Calculated properties

1. AlMoV (space group Cmcm): r2SCAN mean atoms-in-molecules (AIM) basin volume for V 11.5 Å³, mean atoms-in-molecules (AIM) basin volume for Mo 20.3 Å³, mean atoms-in-molecules (AIM) basin volume for Al 11.8 Å³
2. Te3Br (space group P-1): r²SCAN+rVV10 mean atoms-in-molecules (AIM) basin volume for Te 35.1 Å³, mean atoms-in-molecules (AIM) basin volume for Br 37.8 Å³